At the DFT-r2SCAN level, tetragonal Mn₂RhSn shows a volume per atom of 15.7 A^3/atom.